formula, symmetry, theory, remark, result, observed
B2CoPd, Pmn2_1, PET-OMat-S (machine-learned potential), -, shear modulus (Hill average) 81.82 GPa; Young's modulus (Hill average) 220.1 GPa, -
Fe2HfO6Sr, R3, MACE-MPA-0 (machine-learned potential), -, shear modulus (Hill average) 56.09 GPa; Young's modulus (Hill average) 148.2 GPa; elastic constant C11 252.0 GPa; elastic constant C12 120.9 GPa; elastic constant C13 84.86 GPa; elastic constant C33 183.6 GPa, -
Al4CuIr, P4/mmm, PET-OMat-S (machine-learned potential), -, shear modulus (Hill average) 47.48 GPa; Young's modulus (Hill average) 125.2 GPa; elastic constant C11 192.5 GPa; elastic constant C12 33.68 GPa; elastic constant C13 94.95 GPa; elastic constant C33 239.9 GPa, -
wurtzite gallium arsenide, P6_3mc, Tersoff (force field), -, shear modulus (Hill average) 39.21 GPa; Young's modulus (Hill average) 99.87 GPa; energy relative to the zinc blende structure 0.00 meV/atom; Poisson's ratio (Hill average) 0.274; Vickers hardness (empirical estimate) 5.920 GPa; longitudinal speed of sound in a polycrystal 4.863 km/s, "GaAs (F-43m): shear modulus = 46.6 GPa, Young's modulus = 117 GPa, Poisson's ratio = 0.24, Knoop hardness = 750 kgf/mm² (300 K), longitudinal speed of sound = 5.12 km/s"
MgCdW2O8, P2, PET-OMat-S (machine-learned potential), -, shear modulus (Hill average) 52.72 GPa; Young's modulus (Hill average) 138.6 GPa; Poisson's ratio (Hill average) 0.314; longitudinal speed of sound in a polycrystal 5.250 km/s; transverse speed of sound in a polycrystal 2.732 km/s; elastic Debye temperature 393.3 K, -
Y2PICl2, Pmmm, PET-MAD-S 1.6 (machine-learned potential), -, shear modulus (Hill average) 29.47 GPa; Young's modulus (Hill average) 74.54 GPa, -
AgMo3, P2/m, EAM (force field), -, shear modulus (Hill average) 88.56 GPa; Young's modulus (Hill average) 229.3 GPa; Poisson's ratio (Hill average) 0.294; longitudinal speed of sound in a polycrystal 5.508 km/s; transverse speed of sound in a polycrystal 2.974 km/s; elastic Debye temperature 388.9 K, -
lanthanum arsenide (LaAs), F-43m, PBE, -, shear modulus (Hill average) 3.96 GPa; Young's modulus (Hill average) 11.53 GPa; energy relative to the rocksalt structure 487.4 meV/atom, -
LaSc5GaN7, Cm, PET-OMat-S+D3(BJ) (machine-learned potential), -, shear modulus (Hill average) 94.62 GPa; Young's modulus (Hill average) 239.9 GPa; Poisson's ratio (Hill average) 0.268; longitudinal speed of sound in a polycrystal 7.566 km/s; transverse speed of sound in a polycrystal 4.262 km/s; elastic Debye temperature 614.9 K, -
GeO16SiZr6, C2, rigid-ion Morse (force field), -, shear modulus (Hill average) 116.4 GPa; Young's modulus (Hill average) 301.6 GPa; Poisson's ratio (Hill average) 0.296; longitudinal speed of sound in a polycrystal 8.461 km/s; transverse speed of sound in a polycrystal 4.558 km/s; elastic Debye temperature 677.8 K, -
As7GaIn6, R3m, PET-MAD-S 1.6 (machine-learned potential), -, shear modulus (Hill average) 25.65 GPa; Young's modulus (Hill average) 66.82 GPa; elastic constant C11 95.64 GPa; elastic constant C12 39.42 GPa; elastic constant C13 32.43 GPa; elastic constant C33 107.3 GPa, -
ordered Sn0.5Si0.5O2, P2, SevenNet-0+D3(BJ) (machine-learned potential), -, shear modulus (Hill average) 13.66 GPa; Young's modulus (Hill average) 34.51 GPa; Poisson's ratio (Hill average) 0.263; longitudinal speed of sound in a polycrystal 3.280 km/s; transverse speed of sound in a polycrystal 1.860 km/s; elastic Debye temperature 250.9 K, -
AlFHfN2, P-6m2, PET-MAD-S 1.6 (machine-learned potential), -, shear modulus (Hill average) 69.84 GPa; Young's modulus (Hill average) 186.8 GPa; elastic constant C11 283.7 GPa; elastic constant C12 173.8 GPa; elastic constant C13 50.02 GPa; elastic constant C33 646.6 GPa, -
As2GaIn2Sb, I-4m2, PBE, doubtful, shear modulus (Hill average) 23.81 GPa; Young's modulus (Hill average) 60.98 GPa; elastic constant C11 79.87 GPa; elastic constant C12 24.07 GPa; elastic constant C13 34.92 GPa; elastic constant C33 69.53 GPa, -
MgSSe2Zn2, P-3m1, PBE, -, shear modulus (Hill average) 36.37 GPa; Young's modulus (Hill average) 93.25 GPa; elastic constant C11 122.1 GPa; elastic constant C12 51.17 GPa; elastic constant C13 41.25 GPa; elastic constant C33 130.3 GPa, -
Cu3Ni3Sn2, Pmm2, PET-OMat-S (machine-learned potential), -, shear modulus (Hill average) 44.32 GPa; Young's modulus (Hill average) 120.0 GPa; Poisson's ratio (Hill average) 0.354; longitudinal speed of sound in a polycrystal 4.604 km/s; transverse speed of sound in a polycrystal 2.191 km/s; elastic Debye temperature 307.5 K, -